First-principles data

orthorhombic HfZrNi$_2$ (space group Pmc2$_1$) by DFT (r2SCAN) -> net magnetic moment 0.00 μB per atom
tetragonal Ru$_3$Si (space group P4/mmm) by DFT (r2SCAN) -> net magnetic moment 0.00 μB per atom